* PdNi<sub>2</sub>Au<sub>3</sub>Sn<sub>6</sub>(10-10) slab (#164), 10.7 Å film: DFT-PBEsol D(E) averaged from about 0.2 eV below to about 0.2 eV above E<sub>F</sub> 0.509 states/eV per atom